Computed values

PET-OMat-S (machine-learned potential) run on Ge1 Si1 Sn2 (C2, no. 5), +1.2% [100] uniaxial strain finished: total energy per atom referenced to zero strain = 0.989 meV atom⁻¹, axial stress under uniaxial loading (tensile positive) = 0.912 GPa
r2SCAN run on Mg6 O7 Zn1 (I4/mmm, no. 139), ε_biax = +2.4% in the (110) plane finished: total energy per atom referenced to zero strain = 10.05 meV atom⁻¹, average in-plane stress (tensile positive) = 7.046 GPa
rigid-ion Morse (force field) run on Mg3 O7 Zn4 (R3m, no. 160), ε_biax = +3% in the (0001) plane finished: total energy per atom referenced to zero strain = 15.08 meV atom⁻¹, average in-plane stress (tensile positive) = 6.622 GPa
MACE-MPA-0 (machine-learned potential) run on Sr2RuAlO6 (Fm-3m), +1% biaxial strain in the (001) plane (remark: not the ground state) finished: total energy per atom referenced to zero strain = 1.855 meV atom⁻¹, average in-plane stress (tensile positive) = 2.474 GPa
Stillinger-Weber (force field) run on Hg2 S2 Te3 Zn3 (R3m, no. 160), ε_biax = +1% in the (10-10) plane finished: total energy per atom referenced to zero strain = 1.545 meV atom⁻¹, average in-plane stress (tensile positive) = 0.915 GPa
r2SCAN run on half-Heusler TiCoSb (F-43m, no. 216), ε_biax = +0.75% in the (001) plane finished: total energy per atom referenced to zero strain = 1.612 meV atom⁻¹, average in-plane stress (tensile positive) = 2.379 GPa
MACE-MPA-0 (machine-learned potential) run on Cl1 H1 K2 O1 (P21/m, no. 11), under uniaxial strain of +2% in the [001] direction, other dimensions fixed finished: total energy per atom referenced to zero strain = 1.004 meV atom⁻¹, axial stress under uniaxial loading (tensile positive) = 0.725 GPa
LDA run on Cu2 S3 Si1 (Cmc21, no. 36), +2% [100] uniaxial strain finished: total energy per atom referenced to zero strain = 2.484 meV atom⁻¹, axial stress under uniaxial loading (tensile positive) = 2.380 GPa
PET-OMat-S (machine-learned potential) run on Mg1 S3 Te2 Zn4 (Imm2, no. 44), -2% [100] uniaxial strain finished: total energy per atom referenced to zero strain = 2.252 meV atom⁻¹, axial stress under uniaxial loading (tensile positive) = -1.492 GPa
r2SCAN run on As4 In5 Sb1 (I-4m2, no. 119), +0.8% [001] uniaxial strain finished: total energy per atom referenced to zero strain = 0.295 meV atom⁻¹, axial stress under uniaxial loading (tensile positive) = 0.395 GPa
PET-OMAD-S+D3(BJ) (machine-learned potential) run on S6 Sn1 Ti1 Zr1 (P3m1, no. 156), under uniaxial strain of +2% in the [11-20] direction, other dimensions fixed finished: total energy per atom referenced to zero strain = 3.388 meV atom⁻¹, axial stress under uniaxial loading (tensile positive) = 2.703 GPa
GFN1-xTB (tight binding) run on hcp Ir (P63/mmc, no. 194), ε_biax = +3.6% in the (11-20) plane (remark: doubtful) finished: total energy per atom referenced to zero strain = 5.086 meV atom⁻¹, average in-plane stress (tensile positive) = 5.860 GPa